Q: What does scalar-relativistic r2SCAN give for the isolated neutral Se–Ba diatomic system (lowest electronic state found)?
A: The energy of the next electron configuration found above the lowest (0.5 Å apart) is 0.15 eV, the energy of the next electron configuration found above the lowest (0.7 Å apart) is 0.06 eV, the energy of the next electron configuration found above the lowest (0.8 Å apart) is 0.72 eV, the energy of the next electron configuration found above the lowest (0.9 Å apart) is 0.70 eV, the energy of the next electron configuration found above the lowest (1 Å apart) is 0.65 eV and the energy of the next electron configuration found above the lowest (1.1 Å apart) is 0.59 eV.

Q: What does scalar-relativistic r2SCAN give for an isolated pair of neutral Pd and Pt atoms (lowest electronic state found)?
A: The energy of the next electron configuration found above the lowest (0.45 Å apart) is 0.03 eV, the energy of the next electron configuration found above the lowest (0.5 Å apart) is 0.43 eV, the energy of the next electron configuration found above the lowest (0.6 Å apart) is 0.69 eV, the energy of the next electron configuration found above the lowest (0.7 Å apart) is 0.15 eV, the energy of the next electron configuration found above the lowest (0.8 Å apart) is 0.39 eV and the energy of the next electron configuration found above the lowest (0.9 Å apart) is 0.04 eV.

Task: estimate the scalar-relativistic r2SCAN result for the isolated neutral Ca–Te diatomic system (lowest electronic state found).
Answer: energy of the next electron configuration found above the lowest (1.6 Å apart) 0.41 eV and energy of the next electron configuration found above the lowest (1.8 Å apart) 0.84 eV

Task: estimate the scalar-relativistic r2SCAN result for an isolated pair of neutral Zn and Y atoms (lowest electronic state found).
Answer: energy of the next electron configuration found above the lowest (0.7 Å apart) 0.41 eV, energy of the next electron configuration found above the lowest (0.8 Å apart) 0.41 eV, energy of the next electron configuration found above the lowest (0.9 Å apart) 0.38 eV, energy of the next electron configuration found above the lowest (1 Å apart) 0.39 eV, energy of the next electron configuration found above the lowest (1.1 Å apart) 0.26 eV and energy of the next electron configuration found above the lowest (1.2 Å apart) 0.01 eV

Task: estimate the scalar-relativistic r2SCAN result for the isolated neutral Zn–Re diatomic system (lowest electronic state found).
Answer: energy of the next electron configuration found above the lowest (1.2 Å apart) 0.54 eV, energy of the next electron configuration found above the lowest (1.3 Å apart) 0.09 eV, energy of the next electron configuration found above the lowest (1.4 Å apart) 0.56 eV, energy of the next electron configuration found above the lowest (1.6 Å apart) 0.73 eV, energy of the next electron configuration found above the lowest (1.8 Å apart) 0.14 eV and energy of the next electron configuration found above the lowest (2 Å apart) 0.38 eV

Q: What does scalar-relativistic r2SCAN give for the isolated neutral Ti–Au diatomic system (lowest electronic state found)?
A: The energy of the next electron configuration found above the lowest (0.35 Å apart) is 0.16 eV, the energy of the next electron configuration found above the lowest (0.45 Å apart) is 0.08 eV, the energy of the next electron configuration found above the lowest (0.5 Å apart) is 0.25 eV, the energy of the next electron configuration found above the lowest (0.7 Å apart) is 0.26 eV, the energy of the next electron configuration found above the lowest (1 Å apart) is 0.11 eV and the energy of the next electron configuration found above the lowest (1.1 Å apart) is 0.35 eV.

Task: estimate the scalar-relativistic r2SCAN result for the isolated neutral Rh–La diatomic system (lowest electronic state found).
Answer: energy of the next electron configuration found above the lowest (1.3 Å apart) 0.86 eV, energy of the next electron configuration found above the lowest (1.4 Å apart) 0.74 eV, energy of the next electron configuration found above the lowest (1.5 Å apart) 0.63 eV, energy of the next electron configuration found above the lowest (1.6 Å apart) 0.59 eV, energy of the next electron configuration found above the lowest (1.8 Å apart) 0.63 eV and energy of the next electron configuration found above the lowest (2 Å apart) 0.76 eV

Task: estimate the scalar-relativistic r2SCAN result for the isolated neutral Rb–Cs diatomic system (lowest electronic state found).
Answer: energy of the next electron configuration found above the lowest (1.3 Å apart) 0.37 eV, energy of the next electron configuration found above the lowest (1.4 Å apart) 0.29 eV, energy of the next electron configuration found above the lowest (1.5 Å apart) 0.36 eV, energy of the next electron configuration found above the lowest (1.6 Å apart) 0.15 eV, energy of the next electron configuration found above the lowest (1.8 Å apart) 0.68 eV and energy of the next electron configuration found above the lowest (2.4 Å apart) 0.96 eV